First-principles data

r2SCAN meta-GGA predicts that an In atom (bonded to 6 O; 3.53 Å from the defect) at interstitial H (charge -1; as a hydroxyl; nearest metals Zn at 2.4 Å, In at 2.6 Å, In at 2.7 Å, In at 3.0 Å and In at 3.3 Å) in amorphous multicomponent oxide with In, Ga and Zn cations in a mole ratio of 4:1:1 (remark: not checked against measurements; a learned potential made the glass; metals trap two of the electrons, and in HSE06 such forms are almost never as stable as charge +1; includes a lasting rearrangement of the glass; without the cell's charged background, about 0.2 eV higher per unit of positive charge; with the core hole its sign may differ) has an In 1s binding energy shift in the initial-state approximation, relative to the In mean in the pristine film of -0.23 eV and an In 1s binding energy shift without final-state effects, relative to the same atom in the absence of the defect of -0.16 eV.
r2SCAN meta-GGA predicts that an In atom (bonded to 6 O; 3.83 Å from the defect) at an O vacancy (charge 0; the missing O was bonded to 2 In and 2 Zn; nearest metals In at 1.6 Å, Zn at 1.9 Å, In at 2.2 Å, Zn at 2.7 Å and In at 3.8 Å) in a-InZnO (In:Zn = 5:1) (remark: not checked against measurements; a learned potential made the glass; it may ionize in a larger cell; with the core hole its sign may differ) has an In 1s binding energy shift in the initial-state approximation, relative to the In mean in the pristine film of 0.07 eV and an In 1s binding energy shift without final-state effects, relative to the same atom in the absence of the defect of 0.06 eV.
r2SCAN meta-GGA predicts that an In atom (bonded to 6 O; 2.70 Å from the defect) at interstitial H (charge -1; as a hydroxyl; nearest metals Zn at 2.3 Å, Ga at 2.6 Å, In at 2.7 Å, In at 2.7 Å and In at 2.8 Å) in amorphous In-Ga-Zn oxide (In:Ga:Zn = 1:2:1) (remark: not checked against measurements; a learned potential made the glass; metals trap two of the electrons, and in HSE06 such forms are almost never as stable as charge +1; includes a lasting rearrangement of the glass; without the cell's charged background, about 0.2 eV higher per unit of positive charge; with the core hole its sign may differ) has an In 1s binding energy shift in the initial-state approximation, relative to the In mean in the pristine film of -0.26 eV and an In 1s binding energy shift without final-state effects, relative to the same atom in the absence of the defect of 0.02 eV.
r2SCAN meta-GGA predicts that an In atom (bonded to 5 O; 3.56 Å from the defect) at an O vacancy with two H 3.6 and 3.9 Å away (charge +2; as one H on metal and a hydroxyl; the missing O was bonded to 1 In and 3 Zn; the metals nearest to the vacant site are Zn at 1.7 Å, Zn at 2.2 Å, Zn at 2.2 Å, In at 2.5 Å and Zn at 3.0 Å) in amorphous In-Ga-Zn oxide (In:Ga:Zn = 2:1:3) (remark: not checked against measurements; a learned potential made the glass; without the cell's charged background, about 0.2 eV higher per unit of positive charge; with the core hole its sign may differ) has an In 1s binding energy shift in the initial-state approximation, relative to the In mean in the pristine film of -0.17 eV and an In 1s binding energy shift without final-state effects, relative to the same atom in the absence of the defect of 0.05 eV.
r2SCAN meta-GGA predicts that an In atom (bonded to 6 O; to 5 O without the defect; 2.40 Å from the defect) at interstitial H (charge -1; as a hydroxyl; nearest metals Ga at 2.4 Å, In at 2.4 Å, In at 2.5 Å, In at 2.7 Å and In at 3.5 Å) in a-InGaO (In:Ga = 3:1) (remark: not checked against measurements; a learned potential made the glass; metals trap two of the electrons, and in HSE06 such forms are almost never as stable as charge +1; includes a lasting rearrangement of the glass; without the cell's charged background, about 0.2 eV higher per unit of positive charge; with the core hole its sign may differ) has an In 1s binding energy shift in the initial-state approximation, relative to the In mean in the pristine film of -0.16 eV and an In 1s binding energy shift without final-state effects, relative to the same atom in the absence of the defect of -0.44 eV.
r2SCAN meta-GGA gives an In atom (bonded to 6 O; to 5 O without the defect; 2.53 Å from the defect) at interstitial H (charge +1; as a hydroxyl; nearest metals In at 2.5 Å, In at 2.5 Å, In at 2.8 Å, In at 3.0 Å and In at 3.1 Å) in a-InGaO (In:Ga = 2:1) (remark: not checked against measurements; a learned potential made the glass; without the cell's charged background, about 0.2 eV higher per unit of positive charge; with the core hole its sign may differ) an In 1s binding energy shift in the initial-state approximation, relative to the In mean in the pristine film of 0.40 eV and an In 1s binding energy shift without final-state effects, relative to the same atom in the absence of the defect of 0.37 eV.
r2SCAN meta-GGA gives an In atom (bonded to 5 O; 3.23 Å from the defect) at interstitial H (charge -1; as H on metal; nearest metals Zn at 1.6 Å, Zn at 1.8 Å, Ga at 2.5 Å, Zn at 3.1 Å and In at 3.2 Å) in amorphous In-Ga-Zn oxide (In:Ga:Zn = 1:3:6) (remark: not checked against measurements; a learned potential made the glass; usually not the lowest form at this charge; without the cell's charged background, about 0.2 eV higher per unit of positive charge; with the core hole its sign may differ) an In 1s binding energy shift in the initial-state approximation, relative to the In mean in the pristine film of 0.27 eV and an In 1s binding energy shift without final-state effects, relative to the same atom in the absence of the defect of -0.01 eV.
r2SCAN meta-GGA gives an In atom (bonded to 6 O; 3.98 Å from the defect) at an O vacancy (charge +2; the missing O was bonded to 4 In; nearest metals In at 2.2 Å, In at 2.3 Å, In at 2.4 Å, In at 2.8 Å and Zn at 3.2 Å) in a-InZnO (In:Zn = 1:1) (remark: not checked against measurements; a learned potential made the glass; without the cell's charged background, about 0.2 eV higher per unit of positive charge; with the core hole its sign may differ) an In 1s binding energy shift in the initial-state approximation, relative to the In mean in the pristine film of 0.11 eV and an In 1s binding energy shift without final-state effects, relative to the same atom in the absence of the defect of 0.22 eV.
r2SCAN meta-GGA predicts that an In atom (bonded to 5 O; 3.28 Å from the defect) at an O vacancy (charge +2; the missing O was bonded to 5 Zn; nearest metals Zn at 2.0 Å, Zn at 2.1 Å, Zn at 2.1 Å, Zn at 2.5 Å and Zn at 2.5 Å) in a-InZnO (In:Zn = 1:2) (remark: not checked against measurements; a learned potential made the glass; includes a lasting rearrangement of the glass; without the cell's charged background, about 0.2 eV higher per unit of positive charge; with the core hole its sign may differ) has an In 1s binding energy shift in the initial-state approximation, relative to the In mean in the pristine film of -0.19 eV and an In 1s binding energy shift without final-state effects, relative to the same atom in the absence of the defect of -0.21 eV.
r2SCAN meta-GGA gives an In atom (bonded to 5 O; 3.94 Å from the defect) at interstitial H (charge +1; as a hydroxyl; nearest metals Ga at 2.6 Å, Ga at 2.6 Å, In at 2.7 Å, Zn at 2.8 Å and Ga at 2.8 Å) in amorphous multicomponent oxide with In, Ga and Zn cations in a mole ratio of 2:3:1 (remark: not checked against measurements; a learned potential made the glass; includes a lasting rearrangement of the glass; without the cell's charged background, about 0.2 eV higher per unit of positive charge; with the core hole its sign may differ) an In 1s binding energy shift in the initial-state approximation, relative to the In mean in the pristine film of 0.06 eV and an In 1s binding energy shift without final-state effects, relative to the same atom in the absence of the defect of 0.06 eV.
r2SCAN meta-GGA predicts that an In atom (bonded to 5 O; to 6 O without the defect; 2.35 Å from the defect) at an O vacancy (charge +2; the missing O was bonded to 2 In and 2 Zn; nearest metals Zn at 1.8 Å, Zn at 2.0 Å, In at 2.4 Å, In at 2.4 Å and Ga at 3.1 Å) in amorphous multicomponent oxide with In, Ga and Zn cations in a mole ratio of 5:1:3 (remark: not checked against measurements; a learned potential made the glass; includes a lasting rearrangement of the glass; without the cell's charged background, about 0.2 eV higher per unit of positive charge; with the core hole its sign may differ) has an In 1s binding energy shift in the initial-state approximation, relative to the In mean in the pristine film of 0.19 eV and an In 1s binding energy shift without final-state effects, relative to the same atom in the absence of the defect of 0.06 eV.
r2SCAN meta-GGA predicts that an In atom (neighbours O at 2.02, 2.08, 2.16 and 2.18 Å; H at 1.85 Å; nearest metal In at 3.17 Å; 1.85 Å from the defect) at an O vacancy with one H 3.1 Å away (charge -1; as H on metal; the missing O was bonded to 3 In; the metals nearest to the vacant site are In at 1.5 Å, In at 2.1 Å, In at 2.4 Å, Zn at 2.4 Å and In at 3.6 Å) in a-InZnO (In:Zn = 2:1) (remark: not checked against measurements; a learned potential made the glass; it may ionize in a larger cell; metals trap two of the electrons, and in HSE06 such forms are almost never as stable as charge +1; includes a lasting rearrangement of the glass; without the cell's charged background, about 0.2 eV higher per unit of positive charge; with the core hole its sign may differ) has an In 1s binding energy shift in the initial-state approximation, relative to the In mean in the pristine film of 0.01 eV and an In 1s binding energy shift without final-state effects, relative to the same atom in the absence of the defect of 0.15 eV.
r2SCAN meta-GGA predicts that an In atom (bonded to 5 O; 3.87 Å from the defect) at interstitial H (charge +1; as a hydroxyl; nearest metals Zn at 2.4 Å, In at 2.5 Å, Zn at 2.7 Å, In at 2.8 Å and Ga at 2.8 Å) in amorphous In-Ga-Zn oxide (In:Ga:Zn = 3:1:2) (remark: not checked against measurements; a learned potential made the glass; without the cell's charged background, about 0.2 eV higher per unit of positive charge; with the core hole its sign may differ) has an In 1s binding energy shift in the initial-state approximation, relative to the In mean in the pristine film of 0.15 eV and an In 1s binding energy shift without final-state effects, relative to the same atom in the absence of the defect of 0.09 eV.
r2SCAN meta-GGA gives an In atom (bonded to 5 O; to 6 O without the defect; 3.64 Å from the defect) at interstitial H (charge +1; as a hydroxyl; nearest metals Ga at 2.5 Å, In at 2.7 Å, Zn at 2.8 Å, Ga at 3.1 Å and In at 3.1 Å) in amorphous multicomponent oxide with In, Ga and Zn cations in a mole ratio of 3:2:1 (remark: not checked against measurements; a learned potential made the glass; includes a lasting rearrangement of the glass; without the cell's charged background, about 0.2 eV higher per unit of positive charge; with the core hole its sign may differ) an In 1s binding energy shift in the initial-state approximation, relative to the In mean in the pristine film of 0.38 eV and an In 1s binding energy shift without final-state effects, relative to the same atom in the absence of the defect of -0.02 eV.
r2SCAN meta-GGA gives an In atom (bonded to 5 O and 1 H; to 5 O without the defect; 1.89 Å from the defect) at interstitial H (charge -1; as H on metal; nearest metals In at 1.9 Å, Ga at 1.9 Å, Zn at 2.0 Å, Ga at 3.1 Å and Ga at 3.3 Å) in amorphous In-Ga-Zn oxide (In:Ga:Zn = 1:3:2) (remark: not checked against measurements; a learned potential made the glass; usually not the lowest form at this charge; without the cell's charged background, about 0.2 eV higher per unit of positive charge; with the core hole its sign may differ) an In 1s binding energy shift in the initial-state approximation, relative to the In mean in the pristine film of 0.24 eV and an In 1s binding energy shift without final-state effects, relative to the same atom in the absence of the defect of -0.20 eV.
r2SCAN meta-GGA predicts that an In atom (with a share of the trapped electrons; neighbours O at 2.12, 2.13, 2.13 and 2.51 Å; nearest metal Ga at 2.53 Å; 3.01 Å from the defect) at interstitial H (charge -1; as a hydroxyl; nearest metals Ga at 2.2 Å, Ga at 2.4 Å, In at 2.7 Å, In at 3.0 Å and Ga at 3.2 Å) in a-InGaO (In:Ga = 1:5) (remark: not checked against measurements; a learned potential made the glass; metals trap two of the electrons, and in HSE06 such forms are almost never as stable as charge +1; includes a lasting rearrangement of the glass; without the cell's charged background, about 0.2 eV higher per unit of positive charge; with the core hole its sign may differ) has an In 1s binding energy shift in the initial-state approximation, relative to the In mean in the pristine film of 0.32 eV and an In 1s binding energy shift without final-state effects, relative to the same atom in the absence of the defect of -0.09 eV.
r2SCAN meta-GGA gives an In atom (with a share of the trapped electrons; neighbours O at 2.09, 2.15, 2.22 and 2.27 Å; nearest metal Zn at 2.61 Å; 2.78 Å from the defect) at interstitial H (charge -1; as a hydroxyl; nearest metals Zn at 2.3 Å, Zn at 2.5 Å, Zn at 2.5 Å, Zn at 2.5 Å and In at 2.8 Å) in a-InZnO (In:Zn = 1:5) (remark: not checked against measurements; a learned potential made the glass; it may ionize in a larger cell; metals trap two of the electrons, and in HSE06 such forms are almost never as stable as charge +1; includes a lasting rearrangement of the glass; without the cell's charged background, about 0.2 eV higher per unit of positive charge; with the core hole its sign may differ) an In 1s binding energy shift in the initial-state approximation, relative to the In mean in the pristine film of -0.15 eV and an In 1s binding energy shift without final-state effects, relative to the same atom in the absence of the defect of -0.10 eV.
r2SCAN meta-GGA gives an In atom (bonded to 5 O; 3.32 Å from the defect) at an O vacancy with one H 4.0 Å away (charge -1; as H on metal; the missing O was bonded to 2 In and 1 Ga; the metals nearest to the vacant site are Zn at 1.7 Å, In at 2.0 Å, In at 2.5 Å, Zn at 3.0 Å and Ga at 3.5 Å) in non-crystalline InGaZnO4 formed by cooling at 270 kelvin per picosecond (remark: not checked against measurements; a learned potential made the glass; it may ionize in a larger cell; metals trap two of the electrons, and in HSE06 such forms are almost never as stable as charge +1; without the cell's charged background, about 0.2 eV higher per unit of positive charge; with the core hole its sign may differ) an In 1s binding energy shift in the initial-state approximation, relative to the In mean in the pristine film of -0.01 eV and an In 1s binding energy shift without final-state effects, relative to the same atom in the absence of the defect of 0.10 eV.
r2SCAN meta-GGA gives an In atom (bonded to 6 O; 4.00 Å from the defect) at an O vacancy (charge 0; the missing O was bonded to 3 In and 1 Ga; nearest metals In at 1.7 Å, Ga at 2.1 Å, In at 2.3 Å, In at 2.4 Å and Ga at 3.0 Å) in a-InGaO (In:Ga = 1:2) (remark: not checked against measurements; a learned potential made the glass; with the core hole its sign may differ) an In 1s binding energy shift in the initial-state approximation, relative to the In mean in the pristine film of 0.25 eV and an In 1s binding energy shift without final-state effects, relative to the same atom in the absence of the defect of 0.06 eV.
r2SCAN meta-GGA gives an In atom (bonded to 6 O; 3.59 Å from the defect) at an O vacancy holding one H (charge -1; as H on metal; the missing O was bonded to 4 In; nearest metals In at 1.9 Å, In at 2.2 Å, In at 2.4 Å, In at 2.4 Å and In at 3.4 Å) in amorphous In2O3 (remark: not checked against measurements; a learned potential made the glass; it may ionize in a larger cell; metals trap two of the electrons, and in HSE06 such forms are almost never as stable as charge +1; includes a lasting rearrangement of the glass; without the cell's charged background, about 0.2 eV higher per unit of positive charge; with the core hole its sign may differ) an In 1s binding energy shift in the initial-state approximation, relative to the In mean in the pristine film of 0.01 eV and an In 1s binding energy shift without final-state effects, relative to the same atom in the absence of the defect of 0.20 eV.
r2SCAN meta-GGA predicts that an In atom (bonded to 5 O; 3.75 Å from the defect) at an O vacancy (charge 0; the missing O was bonded to 3 In; nearest metals In at 2.1 Å, In at 2.2 Å, In at 2.8 Å, In at 3.6 Å and In at 3.6 Å) in amorphous multicomponent oxide with In, Ga and Zn cations in a mole ratio of 10:1:1 (remark: not checked against measurements; a learned potential made the glass; it may ionize in a larger cell; includes a lasting rearrangement of the glass; with the core hole its sign may differ) has an In 1s binding energy shift in the initial-state approximation, relative to the In mean in the pristine film of 0.33 eV and an In 1s binding energy shift without final-state effects, relative to the same atom in the absence of the defect of -0.11 eV.
r2SCAN meta-GGA gives an In atom (bonded to 5 O; to 4 O without the defect; 2.99 Å from the defect) at interstitial H (charge -1; as a hydroxyl; nearest metals Ga at 2.4 Å, Ga at 2.4 Å, In at 3.0 Å, In at 3.0 Å and Zn at 3.3 Å) in amorphous multicomponent oxide with In, Ga and Zn cations in a mole ratio of 3:1:1 (remark: not checked against measurements; a learned potential made the glass; metals trap two of the electrons, and in HSE06 such forms are almost never as stable as charge +1; includes a lasting rearrangement of the glass; without the cell's charged background, about 0.2 eV higher per unit of positive charge; with the core hole its sign may differ) an In 1s binding energy shift in the initial-state approximation, relative to the In mean in the pristine film of 0.08 eV and an In 1s binding energy shift without final-state effects, relative to the same atom in the absence of the defect of 0.15 eV.
r2SCAN meta-GGA gives an In atom (bonded to 5 O and 1 H; to 5 O without the defect; 1.86 Å from the defect) at an O vacancy holding two H (charge 0; as two H on metals; the missing O was bonded to 4 Zn; nearest metals Zn at 1.9 Å, Zn at 1.9 Å, Zn at 1.9 Å, Zn at 2.2 Å and Ga at 3.5 Å) in amorphous multicomponent oxide with In, Ga and Zn cations in a mole ratio of 5:1:6 (remark: not checked against measurements; a learned potential made the glass; with the core hole its sign may differ) an In 1s binding energy shift in the initial-state approximation, relative to the In mean in the pristine film of 0.11 eV and an In 1s binding energy shift without final-state effects, relative to the same atom in the absence of the defect of -0.31 eV.
r2SCAN meta-GGA gives an In atom (bonded to 5 O; to 6 O without the defect; 2.36 Å from the defect) at an O vacancy (charge +2; the missing O was bonded to 2 In and 2 Zn; nearest metals In at 2.4 Å, In at 2.5 Å, Zn at 2.5 Å, Zn at 2.9 Å and Zn at 2.9 Å) in a-InZnO (In:Zn = 1:3) (remark: not checked against measurements; a learned potential made the glass; without the cell's charged background, about 0.2 eV higher per unit of positive charge; with the core hole its sign may differ) an In 1s binding energy shift in the initial-state approximation, relative to the In mean in the pristine film of 0.37 eV and an In 1s binding energy shift without final-state effects, relative to the same atom in the absence of the defect of 0.27 eV.